YMoN3 in Pmc2_1, No. 26, (010) face, 11.8-Å-thick slab / HSE06 / electron affinity: 3.5 eV
BaSn2F5I in Pmma, No. 51, sulfur at the fluorine position (site 3 of 3), 1 in every 20 substituted / PBEsol (remark: doubtful: the moment doesn't fit the electron count, so bands are partly filled on this k-mesh) / total magnetization of the cell: 0.666 Bohr magnetons / largest single-site spin moment (m_max): 0.095 Bohr magnetons
B2 TiZn in Pm-3m, No. 221 / TPSS / computed energy of the lowest unoccupied state relative to the highest occupied state: 0.000 eV
PdNiCu2 in R-3m, (10-10) surface, 6.0 Å film / WC (remark: doubtful) / work function Φ: 4.7 eV